strontium indium oxide Sr₇In₃O₂ [P2/m, monoclinic], neutral vacancy on the Sr sublattice (site 4 of 4), supercell of 24 atoms; MS0; average DOS within approximately ±0.4 eV of the Fermi level 0.492 states/eV per atom
Mg-In-Ga compound Mg₆In₈Ga [R3̄, rhombohedral], neutral In self-interstitial, supercell of 30 atoms; LDA; average DOS within approximately ±0.4 eV of the Fermi level 0.398 states/eV per atom